DFT results

Within DFT (PBEsol), a C_N center in rocksalt scandium nitride (1 in 16) is found to have a cell length a of 4.484 Å, an average distance from the dopant site to its 6 nearest neighbors of 2.259 Å and a relative change in mean atomic volume of 0.803 %. A V_Si (q = 0) center (site 2 of 5) in orthorhombic CSi₇ (#38) (32-atom cell, C-rich) was studied in PET-MAD-S 1.6 (machine-learned potential), where its energy of formation equals 2.07 eV. Within DFT-LDA, ZrTi5N6 (C2/m) is found to have a DOS within ~0.4 eV of E_F of 0.424 states/eV per atom. Within DFT (PBEsol), the orthorhombic NbTiO₄(010) surface (#65) (13.5 Å film) is found to have a work function of 4.37 eV.